Simulation summary

Within r²SCAN+rVV10, tetragonal (P42/nmc) Hf0.5Zr0.5O2 with Gd on 12.5% of the cation sites, Ti on 6.25% of the cation sites and compensating vacancies on 3.12% of the O sites (stress-free, one quasi-random Hf13Zr13Gd4Ti2O62 cell) (remark: the tetragonal cell is distorted, and is tetragonal only on average) is found to have a Bader charge of Gd (average) of 2.21 e, a Bader charge of Hf (average) of 2.73 e, a Bader charge of Zr (average) of 2.69 e, a Bader charge of Ti (average) of 2.30 e and a Bader charge of O (average) of -1.35 e.

Within r²SCAN+rVV10, antipolar orthorhombic (Pbca) ZrO2 with Gd on 6.25% of the cation sites and compensating vacancies on 1.56% of the O sites (clamped to the polar phase's (111) plane at -2% biaxial strain, in its own lowest orientation, one quasi-random Zr30Gd2O63 cell) is found to have a Bader charge of Gd (average) of 2.18 e, a Bader charge of Zr (average) of 2.68 e and a Bader charge of O (average) of -1.35 e.

Within r²SCAN+rVV10, Gd,Ta-codoped polar orthorhombic ZrO2 (Pca2₁) with 12.5% Gd and 12.5% Ta on the cation sites (stress-free, one quasi-random Zr24Gd4Ta4O64 cell) is found to have a Bader charge of Gd (average) of 2.21 e, a Bader charge of Zr (average) of 2.69 e, a Bader charge of Ta (average) of 3.03 e and a Bader charge of O (average) of -1.34 e.

Within r²SCAN+rVV10, polar Pca2₁ Hf0.5Zr0.5O2 containing Gd on 6.25% of cation sites together with compensating O-site vacancies on 1.56% of O sites (clamped to the polar phase's (001) plane at -3% biaxial strain, in its own lowest orientation, one quasi-random Hf15Zr15Gd2O63 cell) is found to have a Bader charge of Gd (average) of 2.19 e, a Bader charge of Hf (average) of 2.72 e, a Bader charge of Zr (average) of 2.68 e and a Bader charge of O (average) of -1.35 e.

t-phase ZrO2 (P42/nmc) with 6.25% Gd (cation-site basis) and 1.56% compensating O vacancies (O-site basis) (stress-free, one quasi-random Zr30Gd2O63 cell) was studied in r²SCAN+rVV10, where its Bader charge of Gd (average) equals 2.22 e, its Bader charge of Zr (average) equals 2.69 e and its Bader charge of O (average) equals -1.35 e.

monoclinic P21/c HfO2 co-doped with Gd (12.5%) and Nb (12.5%) on the cation sublattice (stress-free, one quasi-random Hf24Gd4Nb4O64 cell) was studied in r²SCAN+rVV10, where its Bader charge of Gd (average) equals 2.19 e, its Bader charge of Hf (average) equals 2.72 e, its Bader charge of Nb (average) equals 2.87 e and its Bader charge of O (average) equals -1.34 e.

Within r²SCAN+rVV10, tetragonal (P42/nmc) HfO2 with Gd on 6.25% of the cation sites and compensating vacancies on 1.56% of the O sites (clamped to the polar phase's (001) plane at -3% biaxial strain, in its own lowest orientation, one quasi-random Hf30Gd2O63 cell) is found to have a Bader charge of Gd (average) of 2.21 e, a Bader charge of Hf (average) of 2.73 e and a Bader charge of O (average) of -1.37 e.

Within r²SCAN+rVV10, HfO2 in the antipolar Pbca structure, dual-substituted on the cation sublattice with 12.5% Gd and 12.5% Ta (stress-free, one quasi-random Hf24Gd4Ta4O64 cell) is found to have a Bader charge of Gd (average) of 2.20 e, a Bader charge of Hf (average) of 2.73 e, a Bader charge of Ta (average) of 3.03 e and a Bader charge of O (average) of -1.35 e.

Within r²SCAN+rVV10, tetragonal (P42/nmc) Hf0.5Zr0.5O2 with Gd on 12.5% of the cation sites and compensating vacancies on 3.12% of the O sites (clamped to the polar phase's (111) plane at 0% biaxial strain, in its own lowest orientation, one quasi-random Hf14Zr14Gd4O62 cell) (remark: the tetragonal cell is distorted, and is tetragonal only on average; nearer to cubic than to tetragonal) is found to have a Bader charge of Gd (average) of 2.22 e, a Bader charge of Hf (average) of 2.73 e, a Bader charge of Zr (average) of 2.69 e and a Bader charge of O (average) of -1.37 e.

Gd,Ta-codoped polar orthorhombic ZrO2 (Pca2₁) with 3.12% Gd and 3.12% Ta on the cation sites (stress-free, one quasi-random Zr30GdTaO64 cell) was studied in r²SCAN+rVV10, where its Bader charge of Gd (average) equals 2.21 e, its Bader charge of Zr (average) equals 2.69 e, its Bader charge of Ta (average) equals 3.04 e and its Bader charge of O (average) equals -1.34 e.

ZrO2 in the polar orthorhombic Pca2_1 structure with Gd replacing 6.25% and Ge replacing 3.12% of the cations, charge-balanced by vacancies on 1.56% of the O sites (stress-free, one quasi-random Zr29Gd2GeO63 cell) was studied in r²SCAN+rVV10, where its Bader charge of Gd (average) equals 2.21 e, its Bader charge of Zr (average) equals 2.69 e, its Bader charge of Ge (average) equals 2.48 e and its Bader charge of O (average) equals -1.35 e.

antipolar orthorhombic ZrO2 (space group Pbca) in which gadolinium and cerium substitute for 6.25% and 3.12% of the cations, respectively, and 1.56% of the oxygen sites are left empty to compensate (stress-free, one quasi-random Zr29Gd2CeO63 cell) was studied in r²SCAN+rVV10, where its Bader charge of Gd (average) equals 2.21 e, its Bader charge of Zr (average) equals 2.68 e, its Bader charge of Ce (average) equals 2.40 e and its Bader charge of O (average) equals -1.34 e.

Within r²SCAN+rVV10, tetragonal (P42/nmc) ZrO2 with Gd on 12.5% of the cation sites and compensating vacancies on 3.12% of the O sites (stress-free, one quasi-random Zr28Gd4O62 cell) is found to have a Bader charge of Gd (average) of 2.22 e, a Bader charge of Zr (average) of 2.69 e and a Bader charge of O (average) of -1.36 e.

Within r²SCAN+rVV10, antipolar orthorhombic HfO2 (space group Pbca) in which gadolinium and titanium substitute for 6.25% and 3.12% of the cations, respectively, and 1.56% of the oxygen sites are left empty to compensate (stress-free, one quasi-random Hf29Gd2TiO63 cell) is found to have a Bader charge of Gd (average) of 2.21 e, a Bader charge of Hf (average) of 2.73 e, a Bader charge of Ti (average) of 2.35 e and a Bader charge of O (average) of -1.36 e.

antipolar orthorhombic (Pbca) ZrO2 with Gd on 12.5% of the cation sites, Si on 6.25% of the cation sites and compensating vacancies on 3.12% of the O sites (stress-free, one quasi-random Zr26Gd4Si2O62 cell) was studied in r²SCAN+rVV10, where its Bader charge of Gd (average) equals 2.22 e, its Bader charge of Zr (average) equals 2.68 e, its Bader charge of Si (average) equals 3.30 e and its Bader charge of O (average) equals -1.37 e.

Within r²SCAN+rVV10, Hf0.5Zr0.5O2:Gd,F (antipolar Pbca, Gd = 6.25% of cations, F = 3.12% of anions) (stress-free, one quasi-random Hf15Zr15Gd2O62F2 cell) is found to have a Bader charge of Gd (average) of 2.22 e, a Bader charge of Hf (average) of 2.73 e, a Bader charge of Zr (average) of 2.69 e, a Bader charge of O (average) of -1.36 e and a Bader charge of F (average) of -0.82 e.

Within r²SCAN+rVV10, monoclinic (P21/c) ZrO2 with Gd on 12.5% of the cation sites, Ce on 6.25% of the cation sites and compensating vacancies on 3.12% of the O sites (stress-free, one quasi-random Zr26Gd4Ce2O62 cell) is found to have a Bader charge of Gd (average) of 2.21 e, a Bader charge of Zr (average) of 2.67 e, a Bader charge of Ce (average) of 2.40 e and a Bader charge of O (average) of -1.34 e.

monoclinic (P21/c) Hf0.5Zr0.5O2 with Gd on 12.5% and Ge on 6.25% of cation sites and compensating vacancies on 3.12% of O sites (stress-free, one quasi-random Hf13Zr13Gd4Ge2O62 cell) was studied in r²SCAN+rVV10, where its Bader charge of Gd (average) equals 2.21 e, its Bader charge of Hf (average) equals 2.71 e, its Bader charge of Zr (average) equals 2.68 e, its Bader charge of Ge (average) equals 2.49 e and its Bader charge of O (average) equals -1.35 e.

P21/c ZrO2 with 18.8% of the cations replaced by Gd, charge-balanced by O vacancies at 4.69% site concentration (stress-free, one quasi-random Zr26Gd6O61 cell) was studied in r²SCAN+rVV10, where its Bader charge of Gd (average) equals 2.20 e, its Bader charge of Zr (average) equals 2.67 e and its Bader charge of O (average) equals -1.35 e.

antipolar orthorhombic Hf0.5Zr0.5O2 (space group Pbca) in which gadolinium and titanium substitute for 6.25% and 3.12% of the cations, respectively, and 1.56% of the oxygen sites are left empty to compensate (stress-free, one quasi-random Zr15Hf14Gd2TiO63 cell) was studied in r²SCAN+rVV10, where its Bader charge of Gd (average) equals 2.21 e, its Bader charge of Hf (average) equals 2.72 e, its Bader charge of Zr (average) equals 2.69 e, its Bader charge of Ti (average) equals 2.35 e and its Bader charge of O (average) equals -1.35 e.

Within r²SCAN+rVV10, monoclinic P21/c HfO2 co-doped with Gd (6.25%) and Ta (6.25%) on the cation sublattice (stress-free, one quasi-random Hf28Gd2Ta2O64 cell) is found to have a Bader charge of Gd (average) of 2.19 e, a Bader charge of Hf (average) of 2.72 e, a Bader charge of Ta (average) of 3.04 e and a Bader charge of O (average) of -1.35 e.